substrate-free ZrO2 film 8 cation layers thick, cut parallel to the (-101) plane of the monoclinic P21/c crystal, with 3 adsorbed HF per face in a 35 Å² surface unit cell
functional: r²SCAN+rVV10
remark: not checked against measurements
surface energy (mean of both faces, relative to the crystal and free HF at 0 K): -0.96 J/m²
energy relative to the bulk monoclinic (P21/c) phase and free HF at 0 K: -264.0 meV per cation
energy change from the bare film (per HF taken up, negative if favorable): -1.922 eV

unsupported 8-cation-layer (110) slab cleaved from ferroelectric o-Hf0.5Zr0.5O2 (Pca21), -3% in-plane biaxial strain, no adsorbates, polar axis along [001], Hf and Zr on alternating planes
functional: one-shot HSE06 on r²SCAN+rVV10 orbitals and geometries
remark: not checked against measurements; it may have no barrier to the lower form; only metastable
surface energy (mean of both faces, relative to the equally strained crystal): 1.75 J/m²
energy relative to the bulk monoclinic (P21/c) phase without strain: 629.8 meV per cation

unsupported 6-cation-layer (001) slab cleaved from ferroelectric o-HfO2 (Pca21), polarization along c, per 26 Å² cell: 3 H2O on each side, 1 H⁺ removed from the positive side and added to the negative side
functional: HSE06 on r²SCAN+rVV10 geometries
remark: not checked against measurements
surface energy (mean of both faces, relative to the crystal and free H2O at 0 K): -0.38 J/m²
energy relative to the bulk monoclinic (P21/c) phase and free H2O at 0 K: -30.4 meV per cation
energy of the crystal that it was cut from relative to the bulk monoclinic (P21/c) phase: 72.4 meV per cation

free-standing α-Al2O3(01-12) slab (corundum, R-3c) with 8 cation layers, hkl in the 4.8 × 4.8 × 13.0 Å cell setting, NH-for-O substitution at 1 per 24 Å² on each face
functional: r²SCAN on r²SCAN+rVV10 geometries
remark: not checked against measurements
surface energy (mean of both faces, relative to the crystal and free NH3 and H2O at 0 K): 2.77 J/m²
energy relative to the bulk α (corundum, R-3c) phase and free NH3 and H2O at 0 K: 525.0 meV per cation
energy change from the bare film (per O replaced by NH, taking up NH3 and giving off H2O, negative if favorable): 1.236 eV

WSi2 (tungsten silicide) (space group I4/mmm, #139), (0 0 1)-oriented surface, outer planes as cut: W/Si/Si/W at depths of 0.0/1.3/2.6/3.9 Å, axes: 3.2 × 3.2 × 7.9 Å
functional: rev-vdW-DF2
remark: not checked against measurements
surface energy (at mid-range chemical potentials): 4.57 J/m²
surface energy (Si-poor limit): 4.23 J/m²
surface energy (Si-rich limit): 4.91 J/m²

isolated slab of 6 cation layers cleaved from bulk brookite TiO2 parallel to (100), Miller indices based on a 9.2 × 5.4 × 5.1 Å unit cell, replacement of 3 O with 2 N, 1 such per 28 Å² cell on each surface
functional: one-shot HSE06 on r²SCAN+rVV10 orbitals and geometries
remark: not checked against measurements
surface energy (mean of both faces, relative to the crystal and free NH3 and H2O at 0 K): 3.53 J/m²
energy change from the bare film (per 3 O replaced by 2 N, taking up NH3 and giving off H2O, negative if favorable): 4.450 eV
change in ionisation energy from the bare film (from the bulk band edge, mean of both faces): -1.31 eV

RhSi (space group Pnma), (101) surface, outer planes as cut: Si/Si/Rh2/Rh2 at depths of 0.0/0.5/0.7/2.4 Å, axes: 5.6 × 3.1 × 6.4 Å
functional: rev-vdW-DF2
remark: not checked against measurements
surface energy: 2.02 J/m²

ZrAl3 (zirconium trialuminide) (space group I4/mmm, #139), (1 0 3)-oriented surface, outer planes as cut: Al/Al/Al/Al at depths of 0.0/0.4/0.8/1.2 Å, number 1 by rising energy of 2 such terminations, which differ deeper down, axes: 4.0 × 4.0 × 17.3 Å
functional: rev-vdW-DF2
remark: not checked against measurements
surface energy (at mid-range chemical potentials): 1.63 J/m²
surface energy (Al-poor limit): 1.80 J/m²
surface energy (Al-rich limit): 1.45 J/m²

TiSi (space group Pnma), (210) surface, outer planes as cut: Si2/Ti2/Ti2/Si2 at depths of 0.0/0.1/0.6/0.8 Å, axes: 6.5 × 3.6 × 5.0 Å
functional: optB88-vdW//rev-vdW-DF2
remark: not checked against measurements
surface energy: 1.63 J/m²